Simulation summary

Crystal & System & Method & Remark & ⁷¹Ga quadrupolar coupling constant C_Q [MHz] & Electric-field-gradient (EFG) asymmetry η \\
\hline
amorphous indium gallium oxide with an atomic In:Ga ratio of 1:5 & Ga atom (bonded to 5 O; 3.00 Å from the defect) at interstitial H (charge -1; as a hydroxyl; nearest metals Ga at 2.5 Å, Ga at 2.5 Å, Ga at 2.6 Å, Ga at 2.6 Å and Ga at 3.0 Å) & DFT (r2SCAN) & such values missed their lab check; a learned potential made the glass; metals trap two of the electrons, and in HSE06 such forms are almost never as stable as charge +1 & 13.9 & 0.54 \\
amorphous gallium zinc oxide with an atomic Ga:Zn ratio of 5:1 & Ga atom (bonded to 4 O at 1.81 to 1.88 Å) (the 2nd highest in coupling of 4 such), defect-free, quenched sample 6 & DFT (r2SCAN) & such values missed their lab check; a learned potential made the glass & 14.2 & 0.47 \\